Cu$_{3}$Sr$_{2}$S$_{2}$O$_{3}$ (space group Imm2); r2SCAN meta-GGA; formation energy from the elements -1.27 eV atom⁻¹
Ba2Ga7Sn (space group P-4m2), neutral Ga vacancy (site 3 of 5), 30-atom cell, from the pure elements; HSE06 hybrid DFT (remark: doubtful: it includes the strain energy of another functional's geometry); energy of formation 0.66 eV
ZnAg$_{3}$Sr$_{2}$ (space group Fmmm), substitutional Mg impurity at the Zn site, 1 in 6; r²SCAN+SOC (remark: doubtful: it includes the strain energy of another functional's geometry); substitution energy E$_{sub}$ 0.37 eV
Ir$_{3}$Sc$_{2}$Y (space group P4/mmm); PET-OMat-S (machine-learned potential); volume per atom 17.9 Å³ per atom